Calculated properties

- amorphous InGaZnO4 (cooled at 270 K/ps), O atom (bonded to 1 In, 1 Ga and 2 Zn; to 2 In, 1 Ga and 1 Zn without the defect; 3.87 Å from the defect) at interstitial H (charge +1; as a hydroxyl; nearest metals Zn at 2.4 Å, Zn at 2.5 Å, Zn at 2.6 Å, Ga at 2.6 Å and In at 2.6 Å): r2SCAN meta-GGA (remark: not checked against measurements; a learned potential made the glass; without the cell's charged background, about 0.2 eV higher per unit of positive charge; with the core hole its sign may differ) initial-state O 1s core-level binding energy shift relative to the O average in the defect-free film 0.12 eV, initial-state chemical shift of the O 1s XPS binding energy from the same atom's defect-free value 0.38 eV